Calculations on T-phase Al18Mg3Mn2 with r²SCAN yield a Curie temp. of 308 K, a mean-field ordering temperature of 446 K, a Curie–Weiss θ of 446 K and a magnon energy bandwidth of 197 meV.
Calculations on C10H20MnO12 (P-1, #2) with r2SCAN with spin–orbit coupling yield an anisotropy constant K of 0.0021 MJ/m³ and an E_MCA of 0.0047 meV per magnetic atom.
Calculations on a V_Be center in As4Be2GeSi (I-4, #82) (Wyckoff site 2a, x = 0, y = 0, z = 0) with HSE06 yield a (-1/-2) charge transition level above the VBM of 0.68 eV and a (-1/-2) charge transition level below the CBM of 0.57 eV.
Calculations on Ca2Sr7 (P-31m, #162) with r²SCAN yield a volume magnetization μ0M of 0.002 T and an electron spin polarisation at εF of -15 %.
With r2SCAN with HSE06 band edges, we obtain for a Ti_Zr center in O8TiZr3 (I-42m, #121) (defect at 4d (0, 0.5, 0.25), synthesis conditions under which it forms most readily) (remark: further charges may be stable) a formation energy ΔEf with the Fermi level at the center of the bandgap of 0.17 eV.
With r2SCAN+rVV10, we obtain for the 197Au Mössbauer spectrum of Rb4AuCl3 (Cmmm) a quadrupole splitting ΔEQ of Au of -0.12 mm/s, an Au-site Vzz of -1.04 ×10²¹ V/m² and a gold electric field gradient (EFG) asymmetry parameter of 0.88.
Calculations on S vacancy in Ag2Sc2HfS6 (P-31m) with DD-RSH-CAM (remark: further charges may be stable; The perfect crystal gains by a distortion that a defect or a carrier set off in another calculation, so it is probably unstable at 0 K, and these numbers are for the undistorted form) yield a (+2/0) charge transition level above the VBM of 1.14 eV and a (+2/0) charge transition level below the CBM of 0.99 eV.
Calculations on the GaSb/InAs0.6875Sb0.3125 heterojunction on InAs(001) with HSE06 with spin–orbit coupling yield a conduction band offset of InAs0.6875Sb0.3125 with respect to GaSb of -0.752 eV and a calculated band gap Eg of InAs0.6875Sb0.3125 of 0.099 eV.